Calculations on orthorhombic Ga3Pt4Ca2 (Cmce) with DFT-r2SCAN yield a volume of 17.8 Å³ per atom.